Calculated properties

Crystal, Symmetry, System, Theory, Electron affinity [eV]
CdSb, Pbca, "(010) surface, 4.1 Å film", DFT-PBEsol, 3.60
(100)-oriented SrPbZrTiO6 surface, "I-4, tetragonal", 11.4 Å thin film, DFT-r2SCAN, 3.15